DFT results

Formula, Theory, Remark, Migration barrier of the pair of substitutional Ag and a vacancy on Au sites (along [1-30]) [eV], Migration barrier of the Ag interstitial or interstitialcy (along [001]) [eV], Migration barrier of the Ag interstitial or interstitialcy (along [1-30]) [eV]
grain boundary diffusion of Ag along the Σ5 (310)[001] symmetric tilt grain boundary in fcc Au, RPBE, the same calculation in r2SCAN missed its lab check; may depend on the cell's width, 0.53, 0.47, 0.47